Computed values

Within r2SCAN meta-GGA, lanthanum iridium germanide (LaIr4Ge6) [I-42m] is found to have an average interband ε₂ between 800 and 2500 nm of 11.

copper gold silicide (CuAuSi2) [P2/m] was studied in r2SCAN meta-GGA, where its average interband ε₂ between 800 and 2500 nm equals 16.

intermetallic MgIn8Ga6 [R-3] was studied in r2SCAN meta-GGA, where its average interband ε₂ between 800 and 2500 nm equals 71.

Within r2SCAN meta-GGA, palladium rhodium selenide (Pd2RhSe2) [Ibam] is found to have an average interband ε₂ between 800 and 2500 nm of 33.